| crystal | system | method | remark | result |
|---|---|---|---|---|
| baddeleyite-type HfO2 | Rh in an interstitial position, charge 0, spin 1/2, about C1 symmetry, nucleus: Hf with 7 O at 2.04 to 2.24 Å, 4.05 Å from the atom with the most spin | DD-PBE0 on HSE06 geometries | hardly checked against measurements for such a metal; this charge is never the stable one; the isotropic part lacks core polarization | ¹⁷⁷Hf Fermi contact hyperfine interaction 6.14 MHz; dipolar ¹⁷⁷Hf hyperfine coupling constant T (A∥ = a_iso + 2T) 0.82 MHz |
| single oxygen vacancy flanked by 2 N that substitute for 2 O, near the interface of amorphous Al2O3 on amorphous In3GaZn2O8 | 0.4 Å into the amorphous In3GaZn2O8 from interface 1 | HISS | one site in one model; involves a charge at which two N have bonded as N2 or its anion; includes a wider rearrangement of the stack; an unsure charge correction; the same calculation in HSE06 missed its lab check | +6/+5 trap level above the valence band edge of amorphous In3GaZn2O8 1.67 eV |
| hydroxylated α-Al2O3(0001) with 15.3 bridging OH/nm² | reaction OH* + EtSH → SEt* + H2O (surface group's replacement), 1.37 nm² cell | r²SCAN+rVV10 | not checked against measurements; a lower path may exist; the path ends above the lowest product, and the step's own rise may be far lower; the product isn't quite the equation's | E_a,overall incl. desorption (largest energy increase from any state to a later one) 3.06 eV |
| polar orthorhombic (Pca21) HfO2 with Mg on 6.25% of the cation sites and compensating vacancies on 3.12% of the O sites | (001) film at -2% biaxial strain, one quasi-random Hf30Mg2O62 cell, uniform polarization reversal with the polar and spacer layers swapping roles | DFT (PBEsol) | the same calculation in r2SCAN+rVV10 missed its lab check; real films switch at far lower fields | intrinsic coercive field from max. dE/dP along the path, forward switching 12.1 MV/cm; intrinsic E_c from the steepest slope of the path (backward) 6.1 MV/cm |